First-principles data

HSE06 predicts that a Ca–C defect pair (Ca_{Al}–C_{N}) in wurtzite AlN (minimum-energy configuration at every charge state) (remark: not checked against measurements) has a lowest eigenvalue of the elastic dipole tensor in charge state -1, with the Fermi level at the VBM (positive for lattice expansion) of 8.9 eV, an intermediate principal value of the elastic dipole tensor (positive = expansive) for charge state -1, Fermi level at the VBM of 28.3 eV and a largest principal value of the elastic dipole tensor in charge state -1 with the Fermi level at the VBM (positive for lattice expansion) of 28.3 eV. DD-r²SCAN predicts that a F–Ge defect pair (F_{i}–Ge_{Si}) in α-quartz SiO2 (minimum-energy configuration at every charge state) (remark: the supercell may bias an open shell's anisotropy; not checked against measurements) has a P_min (q = 0), lowest principal value of the elastic dipole tensor Pij (P > 0 for expansion) of -1.2 eV, a second-largest principal component of the elastic dipole tensor for charge state 0 (positive if the defect expands the lattice) of 0.7 eV and a largest eigenvalue of the defect force-dipole tensor at charge 0 (positive when the defect expands the lattice) of 12.6 eV. LAK on r²SCAN geometries gives an O atom (bonded to 1 In and 2 Zn; 2.88 Å from the defect) at an O vacancy with one H 3.4 Å away (charge -1; as H on metal; the missing O was bonded to 1 In, 1 Ga and 2 Zn; the metals nearest to the vacant site are In at 1.4 Å, In at 2.1 Å, In at 2.1 Å, Zn at 3.0 Å and Ga at 3.4 Å) in amorphous In-Ga-Zn oxide (In:Ga:Zn = 4:2:3) (remark: such values missed their lab check; a learned potential made the glass; metals trap two of the electrons, and in HSE06 such forms are almost never as stable as charge +1) a C_Q (e²qQ/h) of ¹⁷O of 4.04 MHz. r2SCAN predicts that the recoil ejection of Mg from the surface of adsorbate-free MgO(100) (Mg atom held by 5 Mg-O bonds to the surface, 0.04 Å below the outermost atom, recoil direction 50° from the outward normal with random open azimuth, 1.41 nm² cell, 0 K) has a mean Mg–O anchoring bond length, pre-kick of 2.10 Å, a q_Bader of the kicked Mg (before the kick) of 1.67 e and an average Bader charge on the bonded O neighbours prior to recoil of -1.67 e. r²SCAN with a full core hole gives an O atom (neighbours In at 2.08 Å (which has 6 O), In at 2.11 Å (6 O), In at 2.16 Å (5 O)) in amorphous In-Zn mixed oxide with a molar In-to-Zn ratio of 1:1 (pristine, quenched model 7, 1 eV broadening, energies calibrated against the measured ZnO peak) (remark: not checked against measurements; a learned potential made the glass) an O K-edge σ_abs at peak 1 of 5 of 0.97 Mb, a X-ray absorption cross-section σ at the 2nd of 5 O K-edge peaks of 0.72 Mb, an O K-edge XANES peak cross-section (peak 3 of 5) of 0.61 Mb, an O K-edge absorption cross section at the 4th of 5 peaks of 0.72 Mb and an O K-edge absorption cross section at the 5th of 5 peaks of 0.33 Mb. rev-vdW-DF2//r²SCAN+rVV10 predicts that the etch step (*Si)(*SiH)2Si• + CCl4(g) → (*Si)(*SiH)2SiCl + CCl3(g) (the dangling bond taking Cl from CCl4) on hydrogen-terminated silicon (110) with one Si-H bond per top-layer atom (1.25 nm² surface cell) (remark: r2SCAN+rVV10 missed its lab check on barriers; no saddle was found; semilocal DFT tends to lower or remove radicals' barriers; the barrier from the intact adsorbed state is unknown) has an overall activation barrier including desorption (largest uphill energy difference from any state to a later one) of 0.30 eV. r²SCAN with semicore states gives a Zn atom (bonded to 5 O at 2.00 to 2.24 Å) in amorphous In-Zn oxide (In:Zn = 1:5) (defect-free, quenched sample 4) (remark: such values missed their lab check; a learned potential made the glass) a ⁶⁷Zn quadrupolar coupling constant C_Q of 10.1 MHz. r²SCAN with HSE06 band edges gives Ag on Al's site in Al8SbAs7 (F-43m) (an ordered alloy, on the 16e site with 4 As neighbours at a mean 2.48 Å, in the growth that favours it most, with chemical potentials relative to the elements of 0 eV for Ag and -0.54 eV for Al) (remark: not checked against measurements) a charge-state -2 formation energy (EF at the VB maximum) of 3.98 eV. rev-vdW-DF2//r²SCAN+rVV10 predicts that the ligand transfer O* + PCl3 → O-PCl2* + Cl*, which hands Cl to a top Zr atom (originally bonded to 6 O) on clean m-ZrO2(-111) (1.33 nm² surface cell) (remark: not checked against measurements; the ligand ends on another atom) has an energy of reaction at the most stable site found, referenced to the separated reactants of -2.58 eV. r²SCAN on HSE06 geometries gives a F–Nb defect pair (F_{i}–Nb_{Hf}) in monoclinic HfO2 (P21/c) (charge -2, spin 1, about C1 symmetry, nucleus: Hf with 7 O at 2.00 to 2.32 Å, 3.8 Å from the atom with the most spin) (remark: hardly checked against measurements for such a metal; the isotropic part lacks core polarization) a Hf-177 isotropic HFCC of 4.74 MHz and a dipolar ¹⁷⁷Hf hyperfine coupling constant T (A∥ = a_iso + 2T) of 0.31 MHz. RPBE ΔSCF on r²SCAN+rVV10 geometries predicts that a Cl atom (bonded to Ge, and to Ir of the surface; one of 3 alike) of intact adsorbed GeCl4 on pristine Ir(111) (θ = 0.98 nm⁻²) (remark: its lab check passed, but had no case like this; partly dissociated, with a bond stretched by over 18%; at best metastable, as a reacted form is lower) has a binding energy of the Cl 2p3/2 photoemission line (zero at the Fermi level, calibrated using one measured line) of 197.91 eV. r²SCAN molecular dynamics gives one impact of a neutral 50 eV Ar atom on a-Si3N4 with F and NH after structural rearrangement (incident at 75° from the normal, on a line that passes 0.80 Å from H 0.7 Å above the top and 1.53 Å from N at the top, slab at 0 K) (remark: one trajectory, not a mean; a learned potential made the glass) an Ar projectile depth at deepest penetration (from the topmost host atom, positive downward) of -1.48 Å, a closest approach d_min of the incident particle to any F atom of 1.60 Å, a closest approach d_min of the incident particle to any H atom of 1.44 Å, a closest approach d_min of the incident particle to any N atom of 1.89 Å, a closest approach d_min of the incident particle to any Si atom of 2.78 Å and a maximum E_recoil over all Si atoms of the slab of 1.80 eV.